First-principles data

Task: estimate the r2SCAN+rVV10 result for an arsenic-for-selenium substitution (AsSe) (next to 3 Cd and 1 Mg) in ZnCd6MgSe8 (No. 119) (1 of 16 replaced) (remark: doubtful).
Answer: net spin magnetic moment per cell 1 Bohr magnetons and largest single-site spin moment (m_max) 0.344 Bohr magnetons